{"compound": "MgZn2O3", "space_group": "#8", "system": "Cm ordered phase, 50% dissimilar pairs", "method": "SevenNet-l3i5+D3(BJ) (machine-learned potential)", "formation energy [eV atom⁻¹]": -1.87}
{"compound": "WMoN2", "space_group": "#187", "system": "P-6m2 ordered phase, 6% dissimilar pairs", "method": "PET-OMAD-S (machine-learned potential)", "formation energy [eV atom⁻¹]": -0.50}
{"compound": "Ge3Si2C3", "space_group": "#156", "method": "DFT-PBE", "formation energy [eV atom⁻¹]": 0.43}
{"compound": "InGa4Sb5", "space_group": "#160", "method": "DFT (LDA)", "remark": "doubtful: it includes the strain energy of another functional's geometry", "formation energy [eV atom⁻¹]": -0.10}
{"compound": "TiNiSn", "space_group": "#38", "method": "DFT (LDA)", "formation energy [eV atom⁻¹]": -0.22}
{"compound": "SnTiN2", "space_group": "#166", "method": "DFT (LDA)", "formation energy [eV atom⁻¹]": -0.77}
{"compound": "Tl2PbSnICl5", "space_group": "#47", "method": "DFT (LDA)", "remark": "doubtful: it includes the strain energy of another functional's geometry", "formation energy [eV atom⁻¹]": -0.91}
{"compound": "RuCo2Ni", "space_group": "P4/mmm", "method": "MACE-MPA-0 (machine-learned potential)", "formation energy [eV atom⁻¹]": 0.15}